Calculated properties

Task: estimate the HSE06 result for neutral interstitial carbon (C_{i}) in monoclinic MgAu6Zn5 (space group C2/m, no. 12) (24-atom host supercell, chemical potentials taken from the elemental phases) (remark: doubtful: it includes the strain energy of another functional's geometry).
Answer: E_f 4.46 eV

Task: estimate the r2SCAN result for tetragonal Sc4MoAl3 (space group I4/mmm, no. 139) (remark: doubtful: the average over energy may be far from the value at the Fermi level itself, and can even change the other way).
Answer: density of states within about 0.4 eV of the Fermi energy 0.593 states/eV per atom

Q: What does PBEsol give for the (010) face of orthorhombic TiAu2Zn2 (space group Cmcm, no. 63) (8.6 Å thin film)?
A: The E_vac − E_F is 4.43 eV.

Q: What does r2SCAN give for BaAuCu (space group P-6m2)?
A: The lattice constant a is 4.535 Å and the c-axis length is 4.469 Å.

Task: estimate the PBEsol result for CsRb3Tl2Cl10 (space group Pmm2).
Answer: electron band mass 0.56 m0

Task: estimate the r²SCAN+rVV10 result for orthorhombic ordered AlP0.4Sb0.6 (space group Imm2, no. 44).
Answer: calculated largest gap near E_F 0.684 eV and calculated energy of the lowest unoccupied state relative to the highest occupied state 0.684 eV

Q: What does r2SCAN give for an arsenic-on-tin substitution (AsSn) (site 6 of 7) in orthorhombic Sn7Ge2Si5 (space group Imm2, no. 44) (substituted fraction x = 1/14)?
A: The substitutional energy is 0.21 eV.

Task: estimate the SG4 result for tetragonal Yb2Au2Pb (space group P4/mbm, no. 127).
Answer: density of states within about 0.4 eV of the Fermi energy 0.436 states/eV per atom

Task: estimate the vdW-DF3-opt2 result for a 2D form of rhombohedral Ti2PS2 (space group R-3m, no. 166) (2 monolayers).
Answer: E_vac − E_F 5.80 eV

Q: What does HSE06 give for a neutral antimony-on-arsenic antisite (SbAs) (site 2 of 3) in tetragonal ordered InAs0.875Sb0.125 (space group I-42m, no. 121) (supercell of 32 atoms)?
A: The calculated largest gap near E_F is 0.320 eV and the calculated energy of the lowest unoccupied state relative to the highest occupied state is 0.320 eV.

Q: What does PBEsol give for a selenium-on-bromine substitution (SeBr) in tetragonal Rb2CuAuCl2Br4 (space group I4/mmm, no. 139) (substituted fraction x = 1/12)?
A: The total spin magnetic moment of the cell is 1 Bohr magnetons and the largest local magnetic moment (spin contribution) is 0.412 Bohr magnetons.

Task: estimate the PBEsol+DMFT result for the (010) surface of Fe2Ir (space group Cmcm) (13.2 Å film) (remark: not the ground state).
Answer: largest long-lived d-shell local moment in the paramagnetic state 2.031 Bohr magnetons and maximum short-time (τ = 0) d-shell moment 2.489 Bohr magnetons